First-principles data

1. amorphous In-Ga-Zn oxide (In:Ga:Zn = 1:4:1), O atom (bonded to 1 In, 2 Ga and 1 Zn; 3.52 Å from the defect) at interstitial H (charge +1; as a hydroxyl; nearest metals Ga at 2.4 Å, Ga at 2.4 Å, Ga at 2.8 Å, Zn at 3.0 Å and Ga at 3.1 Å): r²SCAN (remark: not checked against measurements; a learned potential made the glass; without the cell's charged background, about 0.2 eV higher per unit of positive charge; with the core hole its sign may differ) O 1s binding energy shift without final-state effects, relative to the O average in the defect-free film 0.49 eV, O 1s BE shift (initial state only, same atom, defective minus pristine) -0.09 eV
2. HfS2 (P-3m1) with Cl on 1.04% of the S sites (3.1×10²⁰ cm⁻³), bulk layered crystal, periodic array of neutral dopants, at the undoped r2SCAN+rVV10 lattice, no spin-orbit coupling: LAK on r2SCAN+rVV10 geometries (remark: the same calculation in HSE06 missed its lab check) optical effective mass for the same electron doping modeled by a rigid Fermi-level shift in the undoped host 0.700 m₀, unscreened Drude plasma frequency of the pure host with equivalent rigid-band electron doping 0.782 eV
3. Ge(110), with one H on each top Ge atom, etch step (*Ge)(*GeH)2Ge• + CCl4(g) → (*Ge)(*GeH)2GeCl + CCl3(g) (the dangling bond taking Cl from CCl4), 1.36 nm² cell: HSE06-D3(BJ)//r2SCAN+rVV10 with a ωB97M-V cluster correction (remark: not checked against measurements) adsorption energy E_ads before reaction (negative = exothermic) -0.32 eV, overall reaction energy (isolated reactants to isolated products) -0.88 eV, energy of the adsorbed products relative to the separated reactants -1.17 eV, desorption energy of the gas-phase product 0.29 eV
4. α-cristobalite SiO2(101) with 4.9 single silanols per nm², reaction O-ZnCl* + Sb(SiMe3)3 → O-Zn(Sb(SiMe3)2)* + SiMe3Cl (ligand swap with a co-reactant; following O-H* + ZnCl2 → O-ZnCl* + HCl; the grafted Zn is bonded to one O and one OH of the surface), 1.63 nm² cell: r2SCAN+rVV10 bond distance of the new Zn-Sb bond in the product state 2.50 angstrom
5. Al-Ta co-doped Pbcn HfO2 (6.25 cat.% Al, 6.25 cat.% Ta), Hf28Al2Ta2O64 SQS supercell, one configuration, matched to the polar phase's (001) plane at 0% biaxial strain, own lowest-energy orientation: HSE06 on r2SCAN+rVV10 geometries (remark: not checked against measurements) computed band gap Eg (counting any defect levels) 5.62 eV
6. single copper adatom on the (111) surface of aluminum whose outermost layer is 25 at.% copper: transition-state theory on PBEsol with r2SCAN+rVV10's prefactor (remark: not checked against measurements; the adatom is partly embedded, or the surface buckles under it; the added element's arrangement is assumed; the prefactor is assumed, and may be tenfold off) per-path rate constant for adatom exchange with a surface atom at 25 °C 2.3e+07 s⁻¹, per-path rate constant for adatom exchange with a surface atom at 100 °C 2.6e+08 s⁻¹, per-path rate constant for adatom exchange with a surface atom at 250 °C 4.3e+09 s⁻¹, per-path rate constant for adatom exchange with a surface atom at 400 °C 2e+10 s⁻¹
7. rutile titania, Zn_i center: HSE (remark: a lower state may be missing; the host's gap is unsure; this method missed its lab check) charge-state transition level (+/2+) under the CBM 0.17 eV
8. rhodium aluminide (RhAl) (Pm-3m), random substitution of rhodium by tungsten, concentration 6% on the rhodium sublattice, 2.8 per 100 sites overall: GGA-PBEsol closest W···W contact 2.50 angstrom, shortest W–Rh distance 2.98 angstrom, shortest W–Al distance 2.52 angstrom, closest Rh···Rh contact 2.92 angstrom, shortest Rh–Al distance 2.47 angstrom, closest Al···Al contact 2.87 angstrom
9. lone S ad-atom on Ag(100): GGA-PBEsol (remark: not checked against measurements) adsorption energy referenced to the isolated gas-phase atom (negative if bound) -4.498 eV
10. reaction AlH3(N(CH3)3)* → AlH2(N(CH3)3)* + H* on Al-terminated γ-TiAl(110) precovered with 8.8 CH3 per nm², simulation cell of 1.37 nm² in the surface plane: harmonic transition-state theory on optB88-vdW//rev-vdW-DF2 (remark: the same calculation in rev-vdW-DF2 missed its lab check on clean surfaces' barriers; the surface itself rearranges; counts from the reactant's rearranged layer; the search may have missed a lower arrangement of the layer; may include a further rebuilding of the surface; the layer is metastable; may be too fast, as any rise to the separated fragments isn't counted) base-10 logarithm of the reaction probability per incident gas molecule at 300 °C, if not blocked by the layer -0.1
11. H-decorated O vacancy near the interface of amorphous ZrO2 on amorphous Al2O3, 5.4 angstroms inside the ZrO2 (amorphous) from interface 1: HSE (remark: one site in one model; includes a wider rearrangement of the stack; its depth differs with its charge; not checked against measurements) binding energy Eb referenced to an isolated H atom, positive for a bound state, with the defect charge unchanged at 0 2.94 eV, Eb(H) at EF = EC of a-ZrO2 (vs. free H atom, Eb > 0 means bound) 3.73 eV
12. amorphous Ga-Zn mixed oxide with a molar Ga-to-Zn ratio of 2:1, 13 O atoms (those within 4 Å of the defect) at interstitial H (charge -1; as H on metal; nearest metals Zn at 1.6 Å, Ga at 1.8 Å, Ga at 2.9 Å, Zn at 3.1 Å and Zn at 3.2 Å): r²SCAN (remark: not checked against measurements; a learned potential made the glass; usually not the lowest form at this charge; without the cell's charged background, about 0.2 eV higher per unit of positive charge) site-averaged initial-state O 1s CLBE shift relative to the same sites without the defect -0.10 eV
13. Si–O bond cleavage in the silicon oxynitride cluster model Si(NH2)2(OH)-OSiH3 by H3PO4 together with H3O⁺ in aqueous solution, explicit solvation by 3 extra waters, 1 molar etchant in preassociated form, associative channel: B3LYP-D4/C-PCM (remark: this method missed its lab check; probably overstates the barrier, as another protonated group would leave first) increase in Gibbs energy at 25 °C across the pair of points setting the barrier in ωB97M-V 59.0 kJ mol⁻¹
14. polar α-In2Se3-type monolayer Ga2Te3 covered with a monolayer of PtS2, 2×2 on √3×√3 cells, rotated by 30°, the polar layer strained to fit: r2SCAN+rVV10 (remark: not checked against measurements) biaxial strain of the α-In2Se3-type Ga2Te3 layer -0.49 %, magnitude of the electrostatic potential drop across a lone α-In2Se3-type Ga2Te3 layer on this lattice 0.89 V, biaxial strain in the PtS2 layer 0.00 %
15. a-Al2O3 (7.2 OH/nm²), C atom (in C8H25N4Zr; bonded to 3 H and N; one of 8 alike) of reacted Zr(NMe2)4 (turned into C8H25N4Zr (with H from the slab, on O)), at a coverage of 0.45/nm²: r2SCAN on r2SCAN+rVV10 geometries (remark: one small patch, and a learned potential made the glass; the surface is metastable, as it has a lower form; other products may be lower) net Bader charge of the carbon atom in the ground state 0.37 e, atoms-in-molecules (AIM) charge on C with the core vacancy present and its charge counted -0.76 e, Bader electrons gained by the adsorbate upon core-hole creation (overestimates the charge transfer) 0.09, range of initial-state C 1s core-level shifts among like atoms (max − min) 0.86 eV
16. w-Zn0.67Mg0.33O with 12.5% Sc and 6.25% compensating vacancies on the cation sublattice, zero stress, one Zn23Mg16Sc6O48 special quasirandom structure (SQS), single-domain: r2SCAN+rVV10 (remark: this method missed its lab check; uncertain, as one strain is very soft) piezoelectric coefficient d31 -133.8 pm/V, piezoelectric coefficient d15 -6.5 pm/V